Computed values

## Mg3V2O8 (magnesium orthovanadate) (C2/m)
DFT (r2SCAN) results
elastic shear modulus: 72 GPa
Young's modulus (Y): 182 GPa

## CuAlTe2 (I-42d), Cr on Al's site
r²SCAN, against HSE06's band edges results
acceptor energy level EA measured from the top of the valence band: 0.86 eV
ionization energy of the deepest defect level, measured from the nearer band edge: 0.86 eV

## Sr4Ca11CdO16 (I4/mmm)
r²SCAN0 results
calculated electronic band gap: 5.98 eV

## Ti2NbO6 (Cmmm)
DFT (r2SCAN) results
net magnetization: 0.06 Bohr magnetons per atom

## ilmenite-type ZnGeO3 (R-3)
derived from a search for surface states (r²SCAN) results
surface band gap as a percentage of the bulk gap at the semi-local level: 100 %

## HfNbGe (I4/mmm), (114) surface
DFT (PBEsol) results
surface energy per unit area: 2.26 J/m^2

## MgPt7 (Fm-3m)
DFT (r2SCAN) results
calculated density: 18.95 g/cm³
E_compound − E_competing phases: -18 meV/atom
crystal binding energy relative to isolated atoms: 5.51 eV atom⁻¹
DOS(EF): 1.14 per eV per atom

## CoAuSn2 (P-3m1)
DFT (PBEsol) results
calculated density: 10.81 g/cm³
E_compound − E_competing phases: 6 meV/atom
DOS(EF): 0.54 per eV per atom

## MgZr3N4 (I4/mmm), (001) face
DFT (r2SCAN) results
surface energy per unit area: 1.46 J/m^2

## KV2Te3 (P21/m)
r²SCAN+rVV10 results
net magnetization: 0.00 Bohr magnetons per atom

## Fe3B4 (Immm), (112) face
DFT (r2SCAN) results
oxygen adsorption energy calculated with the r²SCAN functional: -0.76 eV
nitrogen adsorption energy calculated with the r²SCAN functional: -0.65 eV
r2SCAN adsorption energy of N relative to that of O: 0.111 eV

## BaMg40Zn7N32 (Imm2), (110) face
DFT (r2SCAN) results
remark: may be polar
surface energy per unit area: 1.41 J/m^2